1. 4H-SiC [P63mc], F dopant on a C site paired with a Si vacancy (FC–VSi), 4H polytype, charge -2, spin 1/2, on the hexagonal site of Si and the quasi-cubic site of C, about C1 symmetry, nucleus: C with 3 Si at 1.83 to 1.84 Å, with the most spin: r2SCAN on HSE06 geometries (remark: in a test radical the isotropic part was over 25% off the all-electron value) isotropic ¹³C hyperfine coupling a 166 MHz, axial ¹³C hyperfine coupling b (A∥ = a + 2b) 60.9 MHz